DFT results

r2SCAN+rVV10 shifted to the HSE06 gap run on orthorhombic Na2MoO2F4·H2O (P212121) finished: onset of direct absorption at 1 per μm = 5.40 eV, calculated onset above band gap = 0.05 eV, onset of direct absorption at 10 per μm = 6.31 eV, direct absorption at 589 nm = 0.00 per μm, efficiency of an ideal solar cell 0.5 μm thick by direct absorption = 0.0 %
r2SCAN+U+rVV10 shifted to the HSE06 gap run on trigonal YAgMnCl6 (P-31c) finished: onset of direct absorption at 1 per μm = 4.80 eV, calculated onset above band gap = 0.24 eV, onset of direct absorption at 10 per μm = 5.26 eV, direct absorption at 589 nm = 0.00 per μm, efficiency of an ideal solar cell 0.5 μm thick by direct absorption = 0.0 %